| Compound | System | Theory | Remark | Result |
|---|---|---|---|---|
| adsorbate-free Al (111) facet | C atom (in C6O5W; bonded to W, and to 3 Al of the surface) of reacted W(CO)6 (split into C6O5W (on Al) and O (on Al)), coverage 0.91 per nm² | r2SCAN ΔSCF on r2SCAN+rVV10 geometries | its lab check passed, but had no case like this; other products may be lower | C 1s BE (vs. E_F, one-point calibration to experiment) 281.47 eV |
| OH-terminated m-HfO2(-111) (terminal OH: 2.3 nm⁻², bridging OH: 2.3 nm⁻²) | C atom (bonded to H, 2 C and Hf; one of 10 alike) of intact adsorbed HfCp2Me2, coverage 0.76 per nm² | HSE06 ΔSCF on r2SCAN+rVV10 geometries | its lab check passed, but had no case like this | C 1s core ionization energy (relative to the vacuum level of the surface with no adsorbate, calibrated using one experimental peak) 290.13 eV |
| adsorbate-free Mo (110) facet | C atom (in C10H9Ni; bonded to H and 2 C, and to 2 Mo of the surface) of reacted NiCp2 (split into C10H9Ni (on Mo) and H (on Mo)), coverage 0.89 per nm² | RPBE ΔSCF on r2SCAN+rVV10 geometries | its lab check passed, but had no case like this; other products may be lower | C 1s BE (vs. E_F, one-point calibration to experiment) 284.01 eV |
| bare Ge(100) slab with p(2×2) dimer buckling | C atom (in C4H10Ga; bonded to 2 H, C and Ga; one of 2 alike) of reacted GaEt3 (split into C4H10Ga (on Ge) and C2H5 (on Ge)), coverage 0.78 per nm² | HSE06 ΔSCF on r2SCAN+rVV10 geometries | its lab check passed, but had no case like this; other products may be lower | C 1s core ionization energy (relative to the vacuum level of the surface with no adsorbate, calibrated using one experimental peak) 288.12 eV |
| hydroxylated α-Al2O3(0001) (15.3 bridging OH/nm²) | C atom (in a molecule with no bond to the surface; bonded to 3 H and C) of intact adsorbed BuPO3H2, coverage 0.73 per nm² | PBEsol ΔSCF on r2SCAN+rVV10 geometries | its lab check passed, but had no case like this | C 1s core ionization energy (relative to the vacuum level of the surface with no adsorbate, calibrated using one experimental peak) 289.81 eV |
| α-cristobalite SiO2(101) slab with single (Q3) silanols at a coverage of 4.9 nm⁻² | C atom (in C10H16, which has no bond to the surface; bonded to 3 H and C; one of 5 alike) of reacted Sr(C5Me5)2 (split into C10H15Sr (on O) and C10H16 (with H from the slab, with no bond to the surface)), coverage 0.61 per nm² | r2SCAN ΔSCF on r2SCAN+rVV10 geometries | its lab check passed, but had no case like this; other products may be lower | C 1s core ionization energy (relative to the vacuum level of the surface with no adsorbate, calibrated using one experimental peak) 290.26 eV |
| adsorbate-free Pt (111) facet | C atom (bonded to 3 H and N; one of 4 alike) of intact adsorbed SiMe2(NMe2)2, coverage 0.94 per nm² | PBEsol ΔSCF on r2SCAN+rVV10 geometries | its lab check passed, but had no case like this | C 1s BE (vs. E_F, one-point calibration to experiment) 285.29 eV |
| a-Ta2O5 functionalized with OH at 4.7 groups/nm² | C atom (in C9H17N2Zr; bonded to H, 2 C and Zr; one of 5 alike) of the adsorbed product of the step O-H* + ZrCp(NMe2)3 → O-Zr(C5H5)(NMe2)2* + HNMe2, coverage 0.79 per nm² | HSE06 ΔSCF on r2SCAN+rVV10 geometries | its lab check passed, but had no case like this; one small patch, and a learned potential made the glass; the surface is metastable, as it has a lower form; the product may have lower forms | C 1s core ionization energy (relative to the vacuum level of the surface with no adsorbate, calibrated using one experimental peak) 289.71 eV |
| β-Si3N4(0001) slab terminated by 6.0 NH2 and 6.0 NH per square nanometer of surface | C atom (in a molecule with no bond to the surface; bonded to 3 H and O) of intact adsorbed Hf(MeCp)2Me(OMe), coverage 0.67 per nm² | PBEsol ΔSCF on r2SCAN+rVV10 geometries | its lab check passed, but had no case like this | C 1s core ionization energy (relative to the vacuum level of the surface with no adsorbate, calibrated using one experimental peak) 290.33 eV |
| GaAs(110) (clean surface) | C atom (bonded to H, 2 C and Co; one of 5 alike) of intact adsorbed CoCp(CO)2, coverage 0.74 per nm² | r2SCAN ΔSCF on r2SCAN+rVV10 geometries | its lab check passed, but had no case like this; less sure, as electrons probably drifted into a level that the hole pulls down | C 1s core ionization energy (relative to the vacuum level of the surface with no adsorbate, calibrated using one experimental peak) 290.62 eV |
| hydroxylated (-111) face of monoclinic-phase ZrO2 bearing 4.5 bridging OH groups per square nanometer | C atom (in C11H19O2; bonded to 4 C; one of 2 alike) of reacted 2,2,6,6-tetramethyl-3,5-heptanedione (enol) (split into C11H19O2 (on Zr) and H (on O)), coverage 0.56 per nm² | PBEsol ΔSCF on r2SCAN+rVV10 geometries | its lab check passed, but had no case like this; other products may be lower | C 1s core ionization energy (relative to the vacuum level of the surface with no adsorbate, calibrated using one experimental peak) 290.24 eV |
| adsorbate-free Ir (111) facet | C atom (bonded to H, O and 2 C; one of 4 alike) of intact adsorbed Ti(OiPr)4, coverage 0.63 per nm² | PBEsol ΔSCF on r2SCAN+rVV10 geometries | its lab check passed, but had no case like this | C 1s BE (vs. E_F, one-point calibration to experiment) 285.82 eV |
| Cu2O(111) (clean surface) | C atom (in C4H10AlO; bonded to 3 H and C, and to Cu of the surface) of reacted AlMe2(OiPr) (split into C4H10AlO (on Cu and O) and CH3 (on O)), coverage 0.81 per nm² | r2SCAN ΔSCF on r2SCAN+rVV10 geometries | its lab check passed, but had no case like this; another termination may be more stable; the surface is metastable, as it has a lower form; includes a rearrangement of the slab; other products may be lower | C 1s core ionization energy (relative to the vacuum level of the surface with no adsorbate, calibrated using one experimental peak) 290.33 eV |
| GaN(10-10) (clean surface) | C atom (bonded to 2 H and C, and to N of the surface) of intact adsorbed C2H4, coverage 1.01 per nm² | r2SCAN ΔSCF on r2SCAN+rVV10 geometries | its lab check passed, but had no case like this | C 1s core ionization energy (relative to the vacuum level of the surface with no adsorbate, calibrated using one experimental peak) 290.25 eV |
| pristine C54 TiSi2(001) | C atom (bonded to 3 H and C, and to Ti of the surface; one of 2 alike) of intact adsorbed Ti(OiPr)4, coverage 0.64 per nm² | PBEsol ΔSCF on r2SCAN+rVV10 geometries | its lab check passed, but had no case like this; the thin slab distorts; the surface is metastable, as it has a lower form | C 1s BE (vs. E_F, one-point calibration to experiment) 285.03 eV |
| hydroxylated anatase TiO2(001) at a terminal OH coverage of 4.7 nm⁻² | C atom (bonded to 3 H and N; 5.4 Å above the adsorbate-free surface's top heavy atom; one of 4 alike) of intact adsorbed HfCp(NMe2)3, coverage 0.78 per nm² | r2SCAN ΔSCF on r2SCAN+rVV10 geometries | its lab check passed, but had no case like this; the real surface's full reconstruction is left out; at best metastable, as a reacted form is lower | C 1s core ionization energy (relative to the vacuum level of the surface with no adsorbate, calibrated using one experimental peak) 291.24 eV |
| adsorbate-free W (110) facet | C atom (in CO; bonded to O, and to 3 W of the surface) of the adsorbed product of the step Ni(CO)4 → Ni(CO)3* + CO*, coverage 0.88 per nm² | r2SCAN ΔSCF on r2SCAN+rVV10 geometries | its lab check passed, but had no case like this; the product may have lower forms | C 1s BE (vs. E_F, one-point calibration to experiment) 284.81 eV |
| adsorbate-free Cu (111) facet | C atom (bonded to 3 H and C; one of 6 alike) of intact adsorbed SiH2(NHtBu)2, coverage 0.67 per nm² | r2SCAN ΔSCF on r2SCAN+rVV10 geometries | its lab check passed, but had no case like this; the hole is probably overscreened in this small cell; a charge-transfer final state, so the main line may lie higher | C 1s BE (vs. E_F, one-point calibration to experiment) 285.42 eV |
| Si(100)(2×1) with 0.5 ML OH and 0.5 ML H paired on each dimer, with OH confined to one side of the row | C atom (in C3HCoNO4; bonded to O and Co; one of 3 alike) of reacted Co(CO)3(NO) (turned into C3HCoNO4 (with H from the slab, on Si)), coverage 0.85 per nm² | HSE06 ΔSCF on r2SCAN+rVV10 geometries | its lab check passed, but had no case like this; the surface is metastable, as it has a lower form; other products may be lower; less sure, as electrons probably drifted into a level that the hole pulls down | C 1s core ionization energy (relative to the vacuum level of the surface with no adsorbate, calibrated using one experimental peak) 291.93 eV |
| Ru(0001) surface with a 1/4 ML p(2×2) oxygen adlayer in hcp hollow sites | C atom (in C8H20N2Si; bonded to 3 H and C; C-C 1.52 Å) of reacted SiH2(NHtBu)2 (split into C8H20N2Si (on O and Ru) and 2 × H (on Ru)), coverage 0.57 per nm² | PBEsol ΔSCF on r2SCAN+rVV10 geometries | its lab check passed, but had no case like this; other products may be lower | C 1s BE (vs. E_F, one-point calibration to experiment) 284.25 eV |
| adsorbate-free Ta (110) facet | C atom (in C3H9Si; bonded to 3 H and Si, and to Ta of the surface; one of 2 alike) of reacted SiHMe3 (split into C3H9Si (on Ta) and H (on Ta)), coverage 0.81 per nm² | RPBE ΔSCF on r2SCAN+rVV10 geometries | its lab check passed, but had no case like this; other products may be lower | C 1s BE (vs. E_F, one-point calibration to experiment) 283.94 eV |
| (0001) face of hexagonal-phase La2O3 after hydroxylation, with OH at an areal density of 10.0 nm⁻² | C atom (in C9H24HfN3; bonded to 3 H and C; one of 3 alike) of the adsorbed product of the step O-H* + Hf(NEtMe)4 → O-Hf(NEtMe)3* + HNEtMe, coverage 0.83 per nm² | PBEsol ΔSCF on r2SCAN+rVV10 geometries | its lab check passed, but had no case like this; one of several forms of this termination; the surface is metastable, as it has a lower form; the product may have lower forms; a little less sure, as it converged slowly | C 1s core ionization energy (relative to the vacuum level of the surface with no adsorbate, calibrated using one experimental peak) 288.80 eV |
| clean wurtzite ZnO(10-10) | C atom (in CH3O; bonded to 3 H and O) of the adsorbed product of the step MeOH → OMe* + H* (MeOH dissociates at a bond to H), coverage 0.75 per nm² | r2SCAN ΔSCF on r2SCAN+rVV10 geometries | the product may have lower forms | C 1s core ionization energy (relative to the vacuum level of the surface with no adsorbate, calibrated using one experimental peak) 290.87 eV |
| bare θ-TaN(0001), ending in Ta | C atom (in C2H3O; bonded to 3 H and C) of reacted acetic acid (split into C2H3O (on Ta), O (on Ta) and H (on Ta)), coverage 1.12 per nm² | r2SCAN ΔSCF on r2SCAN+rVV10 geometries | its lab check passed, but had no case like this; the surface is metastable, as it has a lower form; other products may be lower | C 1s BE (vs. E_F, one-point calibration to experiment) 284.71 eV |
| adsorbate-free Co (0001) facet | C atom (bonded to 3 C and Pt) of intact adsorbed Pt(MeCp)Me3, coverage 1.19 per nm² | RPBE ΔSCF on r2SCAN+rVV10 geometries | its lab check passed, but had no case like this; at best metastable, as a reacted form is lower | C 1s BE (vs. E_F, one-point calibration to experiment) 285.08 eV |
| amorphous InGaZnO4 with 6.9 OH per nm² | C atom (in C2H5Al; bonded to 2 H, C and Al) of the adsorbed product of the step O-H* + O-AlEt2* → (O)2AlEt* + C2H6 (earlier: AlEt3 monomer binds at O-H and loses Et as C2H6), coverage 0.86 per nm² | HSE06 ΔSCF on r2SCAN+rVV10 geometries | its lab check passed, but had no case like this; one small patch, and a learned potential made the glass; the surface is metastable, as it has a lower form; the product may have lower forms | C 1s core ionization energy (relative to the vacuum level of the surface with no adsorbate, calibrated using one experimental peak) 287.79 eV |
| OH-terminated bixbyite Y2O3(111) with a bridging OH density of 3.1 nm⁻² | C atom (in C5HF6O2; bonded to O and 2 C; one of 2 alike) of reacted hexafluoroacetylacetone (enol) (split into C5HF6O2 (on Y) and H (on O)), coverage 0.52 per nm² | HSE06 ΔSCF on r2SCAN+rVV10 geometries | its lab check passed, but had no case like this; other products may be lower; less sure, as electrons probably drifted into a level that the hole pulls down | C 1s core ionization energy (relative to the vacuum level of the surface with no adsorbate, calibrated using one experimental peak) 292.16 eV |